Pb3Ge10Te10S3 (No. 146) by HSE06 → computed bandgap 0.99 eV